## InGaZnO$_{4}$ (amorphous, quench rate = 3 K/ps), Ga atom (bonded to 4 O; 3.58 Å from the defect) at an O vacancy (charge +2; the missing O was bonded to 3 In; nearest metals In at 2.3 Å, In at 2.6 Å, In at 2.7 Å, Ga at 2.8 Å and Ga at 3.1 Å)
DFT-r2SCAN results
remark: not checked against measurements; a learned potential made the glass; without the cell's charged background, about 0.2 eV higher per unit of positive charge; with the core hole its sign may differ
initial-state Ga 1s core-level shift (CLS) from the mean Ga binding energy in the defect-free film: 0.09 eV
initial-state contribution to the Ga 1s binding energy shift, referenced to the same atom with no defect present: 0.03 eV